Simulation summary

A Si dangling bond (backed by two Si and one Ge, a centre of the Pb family) near the interface of SiO2 on Si0.5Ge0.5(001) strained to Si (0.9 Å into the Si0.5Ge0.5 from interface 1, total charge 0, reaction: Si-H + H′2 → Si-H′ + HH′) was studied in r²SCAN + harmonic transition-state theory (remark: one path at one site in one model; the products have a lower arrangement; only H's modes are counted; no tunnelling; the same calculation in HSE06 missed its lab check), where its kinetic isotope effect on the reverse rate, hydrogen over deuterium (at 125 °C) equals 2.5 and its kinetic isotope effect on the reverse rate, hydrogen over deuterium (at 400 °C) equals 2.2.